Calculated properties

[DFT-r2SCAN] alpha-quartz GeO2, Hf_Ge–P_Ge pair, charge +1, C1 symmetry, local vibrational mode: the 6th highest of 9, in a phonon gap (remark: its lab check passed, but had no case like this): harmonic vibrational frequency = 657 cm-1
[rev-vdW-DF2] amorphous SiO2 with 4.1 OH/nm², band of the C-C stretch of CH3 bonded to C (mixed with the N-C stretch of CH2 bonded to C and N; the lower in wavenumber of 2 such; one mode per cell) at the reacting site after the step O-H* + (O)2Hf(NEtMe)2* → (O)3Hf(NEtMe)* + HNEtMe (earlier: Hf(NEtMe)4 binds at O-H and loses NEtMe as HNEtMe, then the grafted group loses NEtMe as HNEtMe to another O-H), 1.5 nm² cell (remark: such values missed their lab check in r2SCAN+rVV10; one small patch, and a learned potential made the glass; the product may have lower forms): harmonic frequency = 873 cm-1
[DFT-r2SCAN] c-In2O3, Si_In–Zn_In pair, charge 0, C1 symmetry, local vibrational mode: the 2nd highest of 4 found about its light atoms, mainly a stretch of O-Si (remark: its lab check passed, but had no case like this; the structure may be metastable in r2SCAN): harmonic vibrational frequency = 770 cm-1, ω_harm (defect ²⁸Si → ³⁰Si) = 765 cm-1, harmonic vibrational frequency with ¹⁸O substituted for ¹⁶O at an O site 1.69 Å from the defect Si atom = 756 cm-1
[rev-vdW-DF2] Mo(110) (clean), band of the C-H stretch of CH3 bonded to C (the lower in wavenumber of 2 such; 2 modes per cell) at the reacting site after the step SiH3(NiPr2) → SiH3* + NiPr2*, 1.1 nm² cell (remark: such values missed their lab check in r2SCAN+rVV10; the product may have lower forms): intensity-weighted band center in the harmonic approximation = 2840 cm-1
[rev-vdW-DF2] hydroxylated monoclinic HfO2(-111), with 2.3 terminal OH and 2.3 bridging OH per nm², band of the bend of OH bonded to two Hf (the 4th highest in wavenumber of 4 such; one mode per cell) at the reacting site after the step O-H* + RuCp2 → O-Ru(C5H5)* + CpH, 1.3 nm² cell (remark: such values missed their lab check in r2SCAN+rVV10; the product may have lower forms): harmonic frequency = 720 cm-1
[rev-vdW-DF2] amorphous InGaZnO4 with 6.9 OH/nm², band of the bend of OH bonded to In and Zn (the lower in wavenumber of 2 such; one mode per cell) at the reacting site before the step O-H* + O-SiH2(NEt2)* → (O)2SiH2* + HNEt2 (earlier: SiH2(NEt2)2 binds at O-H and loses NEt2 as HNEt2), 1.2 nm² cell (remark: such values missed their lab check in r2SCAN+rVV10; one small patch, and a learned potential made the glass; less sure, as it couples to atoms that were held): harmonic frequency = 671 cm-1
[DFT-PBEsol] hydroxylated wurtzite ZnO(0001), with 5.6 bridging OH per nm², band of the Mo-O stretch of OH bonded to Mo and Zn (mixed with the skeletal bend at Zn bonded to four O; one mode per cell) at the reacting site after the step O-H* + MoO2Cl2 → O-MoO2Cl* + HCl, 1.1 nm² cell (remark: such values missed their lab check in r2SCAN+rVV10; the slab has an unscreened polarization field; the product may have lower forms): harmonic frequency = 471 cm-1
[PBEsol at r2SCAN's lattice] HfZrO4 (Pc), Ta on Hf's site next to interstitial H, polar orthorhombic phase, Hf and Zr in alternate (001) planes, charge -1, C1 symmetry, local vibrational mode: the 2nd highest of 3: harmonic vibrational frequency = 1381 cm-1
[RPBE at r2SCAN's lattice] ZnTe, Cl_Te–P_Te pair, charge 0, Cs symmetry, local vibrational mode: the 3rd highest of 9, mainly a stretch of Zn-P: harmonic vibrational frequency (64-site supercell, single k-point) = 323 cm-1
[r2SCAN+rVV10] Ru(0001) (clean), gain peak (mostly the symmetric C-H stretch of CH3 bonded to N) in the infrared difference spectrum (after less before, reacting groups only, field normal to the surface, 20 cm-1 line width) of the step Ta(NMe2)5 → Ta(NMe2)4* + NMe2*, 1.0 nm² cell (remark: such values missed their lab check in r2SCAN+rVV10; the product may have lower forms): harmonic frequency = 2913 cm-1
[RPBE at r2SCAN's lattice] zircon (ZrSiO4), V_O–H_i pair, charge -2, C1 symmetry, local vibrational mode: the only one, mainly a stretch of Zr-H: harmonic vibrational frequency (96-site supercell, single k-point) = 1627 cm-1
[rev-vdW-DF2] 4H-SiC(0001) surface with each topmost Si atom terminated by one OH group, band of the O-H stretch of hydrogen-bonded OH bonded to Si (7 modes per cell) at the reacting site before the step O-H* + Hf(NMe2)4 → O-Hf(NMe2)3* + HNMe2, 1.0 nm² cell (remark: an idealized termination): intensity-weighted band center in the harmonic approximation = 3494 cm-1
[r2SCAN+rVV10] AlN(10-10) passivated with one NH2 group on every outermost Al and one H atom on every outermost N, band of the Si-N stretch of NH bonded to Al and Si (mixed with the skeletal bend at Si bonded to three C and N; one mode per cell) at the reacting site after the step N-H* + SiMe3(NMe2) → N-SiMe3* + HNMe2, 0.9 nm² cell (remark: the product may have lower forms): harmonic frequency = 927 cm-1
[rev-vdW-DF2] H-terminated Si(100)-(2×1) (one H per dimer atom), band of the antisymmetric Mo-Cl stretch of Cl bonded to Mo (mixed with the motion of the slab's own bonds; 2 modes per cell) at the reacting site after the step Si-H* + MoOCl4 → Si-MoOCl3* + HCl, 1.2 nm² cell (remark: the product may have lower forms; less sure, as it couples to atoms that were held): intensity-weighted band center in the harmonic approximation = 370 cm-1
[HSE06-D3(BJ)] β-Si3N4(0001) with surface densities of 6.0 nm⁻² for OH and 6.0 nm⁻² for NH, band of the Si-O stretch of OH bonded to Si (mixed with the antisymmetric Si-N stretch of NH bonded to two Si; one mode per cell) at the reacting site after the step O-H* + HfCl4 → O-HfCl3* + HCl, 1.5 nm² cell (remark: such values missed their lab check in r2SCAN+rVV10; the product may have lower forms): harmonic frequency = 903 cm-1
[RPBE at r2SCAN's lattice] GaN, Al_Ga–N_i pair, charge +2, C1 symmetry, local vibrational mode: the highest of 8, mainly a stretch of N-N: harmonic vibrational frequency (72-site supercell, single k-point) = 1763 cm-1